DFT results

r2SCAN meta-GGA predicts that L12 Ni$_3$Cu has a ρ of 9.30 g cm⁻³, an energy above the lowest-energy combination of other phases of 54 meV atom⁻¹, a cohesive energy per atom of 4.41 eV per atom and a total DOS at the Fermi energy of 0.83 per eV per atom.
r2SCAN meta-GGA gives NbNiB2 (space group Pnma) (no spin) a ρ of 7.52 g cm⁻³, a cohesive energy per atom of 6.54 eV per atom and a total DOS at the Fermi energy of 0.23 per eV per atom.
r2SCAN+rVV10 gives MgIn2Se4 (space group P21/m) a ρ of 4.93 g cm⁻³, an energy above the lowest-energy combination of other phases of 26 meV atom⁻¹ and a cohesive energy per atom of 3.45 eV per atom.
r2SCAN+rVV10 gives K$_3$In$_2$Bi$_3$ (space group Cmcm) a ρ of 5.65 g cm⁻³, an energy above the lowest-energy combination of other phases of 8 meV atom⁻¹, a cohesive energy per atom of 2.39 eV per atom and a total DOS at the Fermi energy of 0.064 per eV per atom.
r2SCAN meta-GGA predicts that Ca$_3$Ga$_2$Ge$_2$ (space group Immm) has a ρ of 4.01 g cm⁻³, an energy above the lowest-energy combination of other phases of -16 meV atom⁻¹, a cohesive energy per atom of 3.52 eV per atom and a total DOS at the Fermi energy of 0.24 per eV per atom.
r2SCAN+U gives LiMn$_2$AsO$_6$ (space group R3) a ρ of 4.76 g cm⁻³ and an energy above the lowest-energy combination of other phases of 19 meV atom⁻¹.
r2SCAN+rVV10 gives UTaO$_5$ (space group P222$_1$) a ρ of 8.48 g cm⁻³, an energy above the lowest-energy combination of other phases of 20 meV atom⁻¹ and a cohesive energy per atom of 7.41 eV per atom.
DFT (PBE) gives Fe$_2$MoO$_6$ (space group P4$_2$/mmc) a ρ of 1.67 g cm⁻³ and a cohesive energy per atom of 5.33 eV per atom.
r2SCAN+rVV10 predicts that inverse spinel MgFe$_2$O$_4$ (space group Imma) has a ρ of 4.60 g cm⁻³, an energy above the lowest-energy combination of other phases of -12 meV atom⁻¹ and a cohesive energy per atom of 5.41 eV per atom. Experimentally, MgFe2O4 (spinel, Fd-3m) has a density of 4.523 g/cm³ (X-ray density from JCPDS card).
r2SCAN+rVV10 predicts that CrCl (space group C2/m) has a ρ of 3.73 g cm⁻³ and a cohesive energy per atom of 3.37 eV per atom.
r2SCAN meta-GGA gives Li2MgPb5 (space group C2/m) a ρ of 8.34 g cm⁻³, an energy above the lowest-energy combination of other phases of 59 meV atom⁻¹, a cohesive energy per atom of 2.50 eV per atom and a total DOS at the Fermi energy of 0.34 per eV per atom.
r2SCAN meta-GGA gives LaTa$_2$O$_6$ (space group Pmma) a ρ of 7.94 g cm⁻³, an energy above the lowest-energy combination of other phases of 38 meV atom⁻¹, a cohesive energy per atom of 7.38 eV per atom and a total DOS at the Fermi energy of 0.34 per eV per atom.
r2SCAN+rVV10 gives CoVO(PO$_4$) (space group C2/c) a ρ of 4.22 g cm⁻³, an energy above the lowest-energy combination of other phases of -5 meV atom⁻¹ and a cohesive energy per atom of 5.72 eV per atom.
r2SCAN meta-GGA gives Mo$_3$Zn (space group Pm$\bar{3}$n) a ρ of 9.79 g cm⁻³, a cohesive energy per atom of 4.56 eV per atom and a total DOS at the Fermi energy of 0.62 per eV per atom.
r2SCAN+U predicts that Ni2O3 (space group C2/m) has a ρ of 5.74 g cm⁻³ and a total DOS at the Fermi energy of 0.035 per eV per atom. In experiments on Ni2O3 (phase not stated), the density is 4.84 g/cm³.
r2SCAN meta-GGA predicts that Fe$_3$AlO$_6$ (space group R$\bar{3}$) has a ρ of 5.00 g cm⁻³, an energy above the lowest-energy combination of other phases of 33 meV atom⁻¹ and a cohesive energy per atom of 5.52 eV per atom.
r2SCAN+rVV10 predicts that LiInP$_2$Se$_6$ (space group P$\bar{3}$1c) has a ρ of 4.55 g cm⁻³, an energy above the lowest-energy combination of other phases of -30 meV atom⁻¹ and a cohesive energy per atom of 3.29 eV per atom.
r2SCAN meta-GGA gives YFe (space group I4$_1$/amd) a ρ of 5.43 g cm⁻³, an energy above the lowest-energy combination of other phases of 131 meV atom⁻¹, a cohesive energy per atom of 4.27 eV per atom and a total DOS at the Fermi energy of 0.72 per eV per atom.
r2SCAN+U predicts that CsCo(SO4)2 (space group P-1) has a ρ of 3.52 g cm⁻³ and an energy above the lowest-energy combination of other phases of 2 meV atom⁻¹.
r2SCAN meta-GGA gives CuHf$_2$N$_3$ (space group R$\bar{3}$m) a ρ of 9.94 g cm⁻³, an energy above the lowest-energy combination of other phases of 34 meV atom⁻¹ and a cohesive energy per atom of 6.59 eV per atom.
DFT (PBE) predicts that Cs$_2$Mn$_3$S$_4$ (space group Ibam) has a ρ of 3.98 g cm⁻³, an energy above the lowest-energy combination of other phases of -95 meV atom⁻¹ and a cohesive energy per atom of 3.77 eV per atom. Experiment gives Cs2Mn3S4 (Ibam) a density of 3.86 g/cm³ (orthorhombic, single crystal, X-ray).
r2SCAN meta-GGA predicts that cubic FeGaF6 (space group #225) has a ρ of 3.60 g cm⁻³, an energy above the lowest-energy combination of other phases of 31 meV atom⁻¹ and a cohesive energy per atom of 4.33 eV per atom.
r2SCAN meta-GGA gives Ti$_{10}$Al$_9$ (space group I4/mmm) a ρ of 3.90 g cm⁻³, an energy above the lowest-energy combination of other phases of 6 meV atom⁻¹, a cohesive energy per atom of 4.59 eV per atom and a total DOS at the Fermi energy of 0.77 per eV per atom.
DFT (PBE) predicts that LiBiS2 (space group I41/amd) has a ρ of 5.31 g cm⁻³ and a cohesive energy per atom of 3.30 eV per atom.
r2SCAN meta-GGA predicts that Y2TaReN6 (space group Pmn21) has a ρ of 6.95 g cm⁻³ and a cohesive energy per atom of 6.38 eV per atom.
r2SCAN+U predicts that Li2CoO3 (space group Fddd) has a ρ of 4.22 g cm⁻³ and an energy above the lowest-energy combination of other phases of -11 meV atom⁻¹.
r2SCAN meta-GGA predicts that LaNi3Al2 (space group P6/mmm) has a ρ of 6.54 g cm⁻³, a cohesive energy per atom of 4.69 eV per atom and a total DOS at the Fermi energy of 0.53 per eV per atom.
r2SCAN meta-GGA gives LiNiRh$_2$ (space group Imm2) a ρ of 9.01 g cm⁻³, an energy above the lowest-energy combination of other phases of 42 meV atom⁻¹, a cohesive energy per atom of 4.35 eV per atom and a total DOS at the Fermi energy of 0.77 per eV per atom.
r2SCAN meta-GGA predicts that VMn$_2$FeP$_4$ (space group Cc) has a ρ of 5.69 g cm⁻³, an energy above the lowest-energy combination of other phases of 59 meV atom⁻¹, a cohesive energy per atom of 4.23 eV per atom and a total DOS at the Fermi energy of 0.28 per eV per atom.
r2SCAN meta-GGA gives Ba$_4$TiP$_4$ (space group P$\bar{4}$3n) a ρ of 4.13 g cm⁻³, an energy above the lowest-energy combination of other phases of -44 meV atom⁻¹ and a cohesive energy per atom of 4.25 eV per atom.
DFT (PBE) predicts that NaTaCl$_6$ (space group R$\bar{3}$) has a ρ of 2.96 g cm⁻³, an energy above the lowest-energy combination of other phases of 17 meV atom⁻¹ and a cohesive energy per atom of 3.74 eV per atom.
DFT (PBE) predicts that GaHfTaO$_6$ (space group Cc) has a ρ of 7.34 g cm⁻³, an energy above the lowest-energy combination of other phases of 39 meV atom⁻¹ and a cohesive energy per atom of 6.72 eV per atom.